Calculated properties

1. Mo$_{2}$AlSi$_{3}$ [#99]: DFT (r2SCAN) main component V$_{zz}$ of the EFG tensor at Al -1.77 ×10²¹ V/m², quadrupole asymmetry parameter for aluminum 0.00, Al quadrupolar coupling magnitude 6.28 MHz, highest-frequency Al NQR line 1.88 MHz
2. CaH4P2O8 [P-1]: DFT (r2SCAN) main component V$_{zz}$ of the EFG tensor at Ca -3.33 ×10²¹ V/m², quadrupole asymmetry parameter for calcium 0.96, Ca quadrupolar coupling magnitude 3.29 MHz, highest-frequency Ca NQR line 0.635 MHz
3. Zr$_{2}$Fe$_{3}$Ni [#194]: DFT (r2SCAN) main component V$_{zz}$ of the EFG tensor at Zr -0.79 ×10²¹ V/m², quadrupole asymmetry parameter for zirconium 0.00, Zr quadrupolar coupling magnitude 3.36 MHz, highest-frequency Zr NQR line 1.01 MHz, main component V$_{zz}$ of the EFG tensor at Fe -3.38 ×10²¹ V/m², quadrupole asymmetry parameter for iron 0.39
4. CaRh$_{2}$P$_{2}$ [#139]: DFT (r2SCAN) main component V$_{zz}$ of the EFG tensor at P 3.74 ×10²¹ V/m², quadrupole asymmetry parameter for phosphorus 0.00
5. LaYPt4In2 [P-6m2]: DFT (r2SCAN) main component V$_{zz}$ of the EFG tensor at In 16.1 ×10²¹ V/m², quadrupole asymmetry parameter for indium 0.00, In quadrupolar coupling magnitude 301 MHz, highest-frequency In NQR line 50.1 MHz
6. C$_{11}$H$_{13}$ON$_{4}$Cl [#1]: r2SCAN+rVV10 main component V$_{zz}$ of the EFG tensor at O 15.8 ×10²¹ V/m², quadrupole asymmetry parameter for oxygen 0.90, O quadrupolar coupling magnitude 9.81 MHz, highest-frequency O NQR line 2.64 MHz, main component V$_{zz}$ of the EFG tensor at Cl 34.4 ×10²¹ V/m², quadrupole asymmetry parameter for chlorine 0.10
7. MgMnRh$_{4}$Ga$_{2}$ [#123]: DFT (r2SCAN) main component V$_{zz}$ of the EFG tensor at Mg -0.04 ×10²¹ V/m², quadrupole asymmetry parameter for magnesium 0.12, Mg quadrupolar coupling magnitude 0.217 MHz, highest-frequency Mg NQR line 0.065 MHz, main component V$_{zz}$ of the EFG tensor at Rh 0.53 ×10²¹ V/m², quadrupole asymmetry parameter for rhodium 0.35
8. cristobalite-like BPO$_{4}$: DFT (r2SCAN) main component V$_{zz}$ of the EFG tensor at O 12.5 ×10²¹ V/m², quadrupole asymmetry parameter for oxygen 0.33, O quadrupolar coupling magnitude 7.72 MHz, highest-frequency O NQR line 2.27 MHz
9. Nb$_{2}$Fe$_{3}$Ir [#194]: DFT (r2SCAN) main component V$_{zz}$ of the EFG tensor at Nb 2.37 ×10²¹ V/m², quadrupole asymmetry parameter for niobium 0.00, Nb quadrupolar coupling magnitude 18.4 MHz, highest-frequency Nb NQR line 3.06 MHz, main component V$_{zz}$ of the EFG tensor at Fe 3.77 ×10²¹ V/m², quadrupole asymmetry parameter for iron 0.56
10. Cl$_{2}$H$_{2}$Th [R$\bar{3}$m, rhombohedral]: r2SCAN+rVV10 main component V$_{zz}$ of the EFG tensor at Th 35.4 ×10²¹ V/m², quadrupole asymmetry parameter for thorium 0.00, Th quadrupolar coupling magnitude 2660 MHz, highest-frequency Th NQR line 798 MHz, main component V$_{zz}$ of the EFG tensor at H -0.56 ×10²¹ V/m², quadrupole asymmetry parameter for hydrogen 0.00
11. Ce$_{2}$CoGe [#11]: DFT (r2SCAN) main component V$_{zz}$ of the EFG tensor at Co 15.2 ×10²¹ V/m², quadrupole asymmetry parameter for cobalt 0.31, Co quadrupolar coupling magnitude 155 MHz, highest-frequency Co NQR line 32.8 MHz, main component V$_{zz}$ of the EFG tensor at Ge 2.71 ×10²¹ V/m², quadrupole asymmetry parameter for germanium 0.01
12. KTl$_{2}$Sc$_{3}$F$_{12}$ [#166]: DFT (r2SCAN) main component V$_{zz}$ of the EFG tensor at K 2.37 ×10²¹ V/m², quadrupole asymmetry parameter for potassium 0.00, K quadrupolar coupling magnitude 3.45 MHz, highest-frequency K NQR line 1.73 MHz, main component V$_{zz}$ of the EFG tensor at Tl -11.1 ×10²¹ V/m², quadrupole asymmetry parameter for thallium 0.00